| compound | space group | case | method | theoretical energy band gap [eV] |
|---|---|---|---|---|
| SnSb2Te4 | R-3m, No. 166 | +2.4% biaxial strain in the (0001) plane, other dimensions held | HISS | 0.7 |
| L10 MnPd | P4/mmm | +2% uniaxial strain along [001] | PBEsol+DMFT | 0.0 |
| Al2NP | Pmn21 | -1.5% biaxial strain in the (001) plane | r²SCAN0 | 1.9 |
| Na2LiO3 | Cm, No. 8 | - | HSE06 | 3.6 |